- Co2Ga2Sn (space group P-3m1), Si_{Ga} defect, dopant: Si, 16.7%: PBEsol density of states within about 0.4 eV of the Fermi energy 0.646 states/eV per atom